* P42/mnm IrO2(101) on Ibam SiSe2(110): r²SCAN+rVV10 with HSE06 band edges (remark: this method failed a lab check: a barrier's change between two metals on one substrate) electron barrier 1.48 eV, hole barrier 1.18 eV
* film of hafnium(0001) on hafnium oxide (100) (polar orthorhombic hafnia type): r²SCAN+rVV10 spacing 1.41 Å
* 1L-SnSe₂/titanium(10-10): r²SCAN+rVV10 (remark: the sheet didn't stay whole) unrelaxed work of separation 7.140 J/m², spacing 1.282 Å, work function of the contact 4.016 eV, change of vacuum level on adding the sheet 1.538 eV
* AlAs₀.₆₂₅Sb₀.₃₇₅–GaAs₀.₅Sb₀.₅ heterointerface, (110) orientation, at the in-plane lattice constant of InP: HSE06 + spin-orbit coupling electron barrier from the first layer into the second -0.347 eV, hole barrier from the first layer into the second -0.495 eV, calculated first layer's gap 1.568 eV, calculated second layer's gap 0.726 eV